CoY on top of a-HfO2 by DFT (r2SCAN) (remark: a learned potential made the glass) → metal work function after separation from the dielectric 3.052 eV, work of separation W_sep without relaxation 3.294 J/m2
crystalline Nb3MoN4 on top of a-HfO2, interfacial oxygen 4.5 nm⁻² by DFT (r2SCAN) (remark: a learned potential made the glass) → metal work function after separation from the dielectric 6.087 eV
Be3Ni on top of a-HfSiO4 by DFT (r2SCAN) (remark: a learned potential made the glass) → metal work function after separation from the dielectric 4.098 eV, work of separation W_sep without relaxation 2.043 J/m2
Al3Ag on top of a-Al2O3 by DFT (r2SCAN) (remark: a learned potential made the glass) → metal work function after separation from the dielectric 4.158 eV, work of separation W_sep without relaxation 1.421 J/m2
crystalline MoTiN2 on top of a-Al2O3, interfacial oxygen 7 nm⁻² by DFT (r2SCAN) (remark: a learned potential made the glass) → metal work function after separation from the dielectric 5.631 eV
ReW on top of a-Al2O3 by DFT (r2SCAN) (remark: a learned potential made the glass) → metal work function after separation from the dielectric 4.343 eV, work of separation W_sep without relaxation 2.180 J/m2
crystalline MoTiC2 on top of a-Al2O3, interfacial oxygen 4.5 nm⁻² by DFT (r2SCAN) (remark: a learned potential made the glass) → metal work function after separation from the dielectric 4.987 eV
crystalline Ta3ScN4 on top of a-HfSiO4 by DFT (r2SCAN) (remark: a learned potential made the glass) → metal work function after separation from the dielectric 4.684 eV, work of separation W_sep without relaxation 0.619 J/m2
crystalline Ta3Ir on top of a-ZrO2, interfacial oxygen 7 nm⁻² by DFT (r2SCAN) (remark: a learned potential made the glass) → metal work function after separation from the dielectric 4.924 eV, work of separation W_sep without relaxation 2.594 J/m2
Co3Cd on amorphous ZrO2 by DFT (r2SCAN) (remark: a learned potential made the glass) → metal work function after separation from the dielectric 3.992 eV, work of separation W_sep without relaxation 0.975 J/m2
Sr3La on top of a-Al2O3 by DFT (r2SCAN) (remark: a learned potential made the glass) → metal work function after separation from the dielectric 2.523 eV
crystalline NbTaC2 on top of a-ZrO2, interfacial oxygen 4.5 nm⁻² by DFT (r2SCAN) (remark: a learned potential made the glass) → metal work function after separation from the dielectric 5.249 eV
Ru3In on top of a-Al2O3 by DFT (r2SCAN) (remark: a learned potential made the glass) → metal work function after separation from the dielectric 4.291 eV, work of separation W_sep without relaxation 0.810 J/m2
crystalline AlW on top of a-ZrO2 by DFT (r2SCAN) (remark: a learned potential made the glass) → metal work function after separation from the dielectric 4.127 eV, work of separation W_sep without relaxation 3.076 J/m2
crystalline IrTa on top of a-HfSiO4 by DFT (r2SCAN) (remark: a learned potential made the glass) → metal work function after separation from the dielectric 4.507 eV, work of separation W_sep without relaxation 2.637 J/m2
largely disordered Al3Zn on top of a-ZrO2, interfacial oxygen 7 nm⁻² by DFT (r2SCAN) (remark: a learned potential made the glass) → metal work function after separation from the dielectric 4.525 eV
largely disordered La3Ru on top of a-HfSiO4, interfacial oxygen 7 nm⁻² by DFT (r2SCAN) (remark: a learned potential made the glass) → metal work function after separation from the dielectric 2.598 eV
crystalline Ta3WC4 on top of a-HfSiO4 by DFT (r2SCAN) (remark: a learned potential made the glass) → metal work function after separation from the dielectric 3.733 eV, work of separation W_sep without relaxation 1.283 J/m2
Ru3Ni on top of a-HfO2 by DFT (r2SCAN) (remark: a learned potential made the glass) → metal work function after separation from the dielectric 4.494 eV, work of separation W_sep without relaxation 2.004 J/m2
AlCa on amorphous HfO2 by DFT (r2SCAN) (remark: a learned potential made the glass) → metal work function after separation from the dielectric 2.845 eV, work of separation W_sep without relaxation 2.596 J/m2
crystalline CrPd on top of a-HfO2, interfacial oxygen 7 nm⁻² by DFT (r2SCAN) (remark: a learned potential made the glass) → metal work function after separation from the dielectric 5.557 eV, work of separation W_sep without relaxation 2.385 J/m2
crystalline titanium on top of a-ZrO2, interfacial oxygen 2 nm⁻² by DFT (r2SCAN) (remark: a learned potential made the glass) → metal work function after separation from the dielectric 4.070 eV, work of separation W_sep without relaxation 4.831 J/m2
largely disordered Ni3Tl on top of a-HfO2, interfacial oxygen 2 nm⁻² by DFT (r2SCAN) (remark: a learned potential made the glass) → metal work function after separation from the dielectric 4.508 eV, work of separation W_sep without relaxation 1.627 J/m2
crystalline Cd3Pd on top of a-HfO2 by DFT (r2SCAN) (remark: a learned potential made the glass) → metal work function after separation from the dielectric 4.051 eV, work of separation W_sep without relaxation 0.768 J/m2
Sn3Ru on amorphous ZrO2 by DFT (r2SCAN) (remark: a learned potential made the glass) → metal work function after separation from the dielectric 4.320 eV, work of separation W_sep without relaxation 0.371 J/m2
largely disordered Pt3Lu on top of a-HfO2, interfacial oxygen 2 nm⁻² by DFT (r2SCAN) (remark: a learned potential made the glass) → metal work function after separation from the dielectric 3.962 eV, work of separation W_sep without relaxation 4.030 J/m2
crystalline Ti3MoN4 on top of a-HfO2, interfacial oxygen 7 nm⁻² by DFT (r2SCAN) (remark: a learned potential made the glass) → metal work function after separation from the dielectric 6.156 eV
crystalline Ta3ZrC4 on top of a-ZrO2, interfacial oxygen 4.5 nm⁻² by DFT (r2SCAN) (remark: a learned potential made the glass) → metal work function after separation from the dielectric 5.034 eV
crystalline Zr3Nb on top of a-ZrO2, interfacial oxygen 4.5 nm⁻² by DFT (r2SCAN) (remark: a learned potential made the glass) → metal work function after separation from the dielectric 3.979 eV, work of separation W_sep without relaxation 4.206 J/m2
SrZr on top of a-ZrO2 by DFT (r2SCAN) (remark: a learned potential made the glass) → metal work function after separation from the dielectric 2.738 eV, work of separation W_sep without relaxation 3.136 J/m2
largely disordered lanthanum on top of a-HfSiO4, interfacial oxygen 4.5 nm⁻² by DFT (r2SCAN) (remark: a learned potential made the glass) → metal work function after separation from the dielectric 2.707 eV
largely disordered LuTa on top of a-HfO2, interfacial oxygen 2 nm⁻² by DFT (r2SCAN) (remark: a learned potential made the glass) → metal work function after separation from the dielectric 3.528 eV, work of separation W_sep without relaxation 4.699 J/m2